Computed values

N2 adsorbed on Si-terminated TiSi(210) (axes b < c < a) | rev-vdW-DF2 (remark: this method missed its lab check) | chemisorption or physisorption energy (negative if bound): -0.69 eV | formation energy relative to NH3(g) and H2(g): 1.00 eV
EtSH adsorbed on Si0.5Ge0.5(100), with OH on each dimer's Si and H on its Ge, on alternate sides of the row, coverage 0.82 per nm², intact | rev-vdW-DF2//r2SCAN+rVV10 (remark: not checked against measurements; one random arrangement of the alloy) | E_slab+ads − E_slab − E_ads,free: -0.55 eV
TiCl4 adsorbed on bare rutile SnO2(110), coverage 0.78 per nm², intact | RPBE-D3//r2SCAN+rVV10 (remark: not checked against measurements; partly dissociated, with a bond stretched by over 18%; depends on the slab's thickness; at best metastable, as a reacted form is lower in r2SCAN+rVV10) | E_slab+ads − E_slab − E_ads,free: -1.44 eV
RuCpEt(CO)2 adsorbed on Si(100)-(2×1), with one OH and one H on each dimer, and every OH on the same side of the row, non-dissociative adsorption, θ = 0.85 nm⁻² | r2SCAN+rVV10 (remark: not checked against measurements) | E_slab+ads − E_slab − E_ads,free: -0.66 eV
H adatom on amorphous Ta2O5 with 4.7 OH/nm², 0.79 adsorbates per nm² | ωB97M-V//r2SCAN+rVV10 (remark: not checked against measurements; one small patch, and a learned potential made the glass; the surface is metastable, as it has a lower form) | E_slab+ads − E_slab − E_ads,free: -1.74 eV | ΔE_ads relative to ½ H2(g): 0.62 eV
Zr(NMe2)4 adsorbed on α-cristobalite SiO2(101) with 4.9 single silanols per nm², non-dissociative adsorption, θ = 0.61 nm⁻² | r2SCAN+rVV10 (remark: this method missed its lab check; at best metastable, as a reacted form is lower in r2SCAN+rVV10) | E_slab+ads − E_slab − E_ads,free: -1.22 eV
SiMe2(NMe2)2 adsorbed on bare Ta(110), non-dissociative adsorption, θ = 0.81 nm⁻² | r2SCAN+rVV10 (remark: this method missed its lab check; at best metastable, as a reacted form is lower in r2SCAN+rVV10) | E_slab+ads − E_slab − E_ads,free: -1.77 eV
atomic I adsorbed on W(110) | rev-vdW-DF2 (remark: this method missed its lab check) | chemisorption or physisorption energy (negative if bound): -3.64 eV | formation energy relative to HI(g) and H2(g): -2.51 eV
EtOH adsorbed on fluorinated anatase TiO2(101), with 5.2 terminal F and 5.2 bridging F per nm², non-dissociative adsorption, θ = 0.86 nm⁻² | rev-vdW-DF2//r2SCAN+rVV10 (remark: not checked against measurements) | E_slab+ads − E_slab − E_ads,free: -0.54 eV
HN(CH3)2 adsorbed on Ni-terminated δ-Ni2Si(100) (axes b < a < c) | optB88-vdW//rev-vdW-DF2 (remark: the same calculation in rev-vdW-DF2 missed its lab check) | chemisorption or physisorption energy (negative if bound): -1.56 eV | energy of formation from CH4(g), NH3(g) and H2(g): 0.32 eV
benzotriazole adsorbed on bare β-Mo2N(001), non-dissociative adsorption, θ = 0.69 nm⁻² | r2SCAN+rVV10 (remark: this method missed its lab check; the surface is metastable, as it has a lower form) | E_slab+ads − E_slab − E_ads,free: -3.20 eV
Me2NNH2 adsorbed on hydroxylated α-Al2O3(0001), with 15.3 bridging OH per nm², non-dissociative adsorption, θ = 0.73 nm⁻² | ωB97M-V//r2SCAN+rVV10 (remark: not checked against measurements) | E_slab+ads − E_slab − E_ads,free: -0.84 eV
H2S on non-hydrogen-terminated diamond(100)(2×1) with symmetric dimer rows, non-dissociative adsorption, θ = 0.99 nm⁻² | rev-vdW-DF2//r2SCAN+rVV10 (remark: the same calculation in r2SCAN+rVV10 missed its lab check; at best metastable, as a reacted form is lower in r2SCAN+rVV10) | E_slab+ads − E_slab − E_ads,free: -0.29 eV
Hf(NEtMe)4 adsorbed on hydroxylated monoclinic HfO2(-111), with 2.3 terminal OH and 2.3 bridging OH per nm², coverage 0.76 per nm², intact | r2SCAN+rVV10 (remark: not checked against measurements) | E_slab+ads − E_slab − E_ads,free: -2.51 eV
NH3 on the clean SrO-terminated tetragonal SrTiO3(001) surface, non-dissociative adsorption, θ = 0.83 nm⁻² | RPBE-D3//r2SCAN+rVV10 (remark: the real surface's reconstruction is left out) | E_slab+ads − E_slab − E_ads,free: -0.63 eV
MoO2Cl2 adsorbed on hydroxylated wurtzite ZnO(10-10), with 3.0 terminal OH, 3.0 bridging OH and 3.0 H2O per nm², non-dissociative adsorption, θ = 0.75 nm⁻² | HSE06-D3//r2SCAN+rVV10 (remark: not checked against measurements; at best metastable, as a reacted form is lower in r2SCAN+rVV10; a bond of the surface opens) | E_slab+ads − E_slab − E_ads,free: -1.44 eV
CH3Cl adsorbed on Si-terminated IrSi(011) (axes b < a < c) | RPBE//rev-vdW-DF2 (remark: the same calculation in rev-vdW-DF2 missed its lab check) | chemisorption or physisorption energy (negative if bound): 0.06 eV | energy of formation from CH4(g), HCl(g) and H2(g): 0.99 eV
H2 adsorbed on Al-terminated θ-CuAl2(001) precovered with 8.2 CH3 per nm², 1.46 nm² cell | r2SCAN+rVV10//rev-vdW-DF2 (remark: the same calculation in rev-vdW-DF2 missed its lab check on clean surfaces) | chemisorption or physisorption energy (negative if bound): -0.05 eV | E_ads − E_ads(clean surface), positive if weaker: 0.00 eV
AlMe3 adsorbed on 4H-SiC(0001), with one OH on each top Si atom, non-dissociative adsorption, θ = 1.02 nm⁻² | rev-vdW-DF2//r2SCAN+rVV10 (remark: not checked against measurements; an idealized termination; counts from the monomer, though the vapour can be largely dimers) | E_slab+ads − E_slab − E_ads,free: -0.64 eV
TiF4 on an otherwise clean Rh(111) surface, non-dissociative adsorption, θ = 1.01 nm⁻² | r2SCAN+rVV10 (remark: this method missed its lab check) | E_slab+ads − E_slab − E_ads,free: -0.92 eV
N2H4 adsorbed on the Mo(321) surface | rev-vdW-DF2 (remark: this method missed its lab check) | chemisorption or physisorption energy (negative if bound): -1.87 eV | formation energy relative to NH3(g) and H2(g): 0.02 eV
RuCl2(CO)3 surface species on a RuAl(100) slab with aluminum termination | RPBE//rev-vdW-DF2 (remark: the same calculation in rev-vdW-DF2 missed its lab check; some starts fell apart, so it may be short-lived) | chemisorption or physisorption energy (negative if bound): -3.24 eV | formation energy w.r.t. Ru(s) + CH4(g) + H2O(g) + HCl(g) + H2(g): 2.86 eV
acetylacetone (enol) adsorbed on a free monolayer of WSe2, non-dissociative adsorption, θ = 0.66 nm⁻² | ωB97M-V//r2SCAN+rVV10 (remark: not checked against measurements) | E_slab+ads − E_slab − E_ads,free: -0.64 eV
CH3CH2CH3 adsorbed on the Co(0001) surface | r2SCAN+rVV10//rev-vdW-DF2 (remark: the same calculation in rev-vdW-DF2 missed its lab check) | chemisorption or physisorption energy (negative if bound): -0.42 eV | formation energy relative to CH4(g) and H2(g): 1.09 eV
CO adsorbed on Mo/Si-terminated tetragonal MoSi2(110) | optB88-vdW//rev-vdW-DF2 (remark: the same calculation in rev-vdW-DF2 missed its lab check) | chemisorption or physisorption energy (negative if bound): -1.99 eV | energy of formation from CH4(g), H2O(g) and H2(g): 0.64 eV
NHNH on N-terminated ε-TaN(10-11) | r2SCAN+rVV10//rev-vdW-DF2 (remark: the same calculation in rev-vdW-DF2 missed its lab check) | chemisorption or physisorption energy (negative if bound): -4.93 eV | formation energy relative to NH3(g) and H2(g): -1.35 eV
O2 on free-standing monolayer MoS2 with 1/16 of the top-layer S atoms removed, non-dissociative adsorption, θ = 0.72 nm⁻² | HSE06-D3//r2SCAN+rVV10 (remark: not checked against measurements) | E_slab+ads − E_slab − E_ads,free: -2.02 eV
CH3NCH2 adsorbed on the Si-terminated C54-TiSi2(111) surface precovered with 8.8 Si atoms/nm², periodic surface cell of 1.36 square nanometres | RPBE//rev-vdW-DF2 (remark: the same calculation in rev-vdW-DF2 missed its lab check on clean surfaces) | chemisorption or physisorption energy (negative if bound): -0.39 eV | E_ads − E_ads(clean surface), positive if weaker: 0.38 eV
Ta(OMe)5 adsorbed on bare Cu(111), non-dissociative adsorption, θ = 0.67 nm⁻² | vdW-DF2 (remark: the same calculation in r2SCAN+rVV10 missed its lab check; counts from the monomer, though the vapour can be largely dimers) | E_slab+ads − E_slab − E_ads,free: -0.58 eV
AlHCl2 adsorbed on Al-terminated γ-TiAl(110) | rev-vdW-DF2 (remark: this method missed its lab check) | chemisorption or physisorption energy (negative if bound): -1.96 eV | formation energy referenced to solid Al and gas-phase HCl and H2: -3.63 eV
O2 adsorbate on hexagonal La2O3(0001) bearing 10.0 OH per nm² from hydroxylation, non-dissociative adsorption, θ = 0.83 nm⁻² | rev-vdW-DF2//r2SCAN+rVV10 (remark: not checked against measurements; one of several forms of this termination; the surface is metastable, as it has a lower form) | E_slab+ads − E_slab − E_ads,free: -0.19 eV
CH4 adsorbed on a bare GaN(10-10) slab, non-dissociative adsorption, θ = 1.01 nm⁻² | rev-vdW-DF2//r2SCAN+rVV10 (remark: not checked against measurements) | E_slab+ads − E_slab − E_ads,free: -0.20 eV